DFT results

Crystal	Space group	Case	Method	Softest optical mode frequency at q = 0 (negative if unstable) [1/cm]
rock-salt YN	Fm-3m, No. 225	+1.5% biaxial strain in (001), no Poisson relaxation	r2SCAN	152.1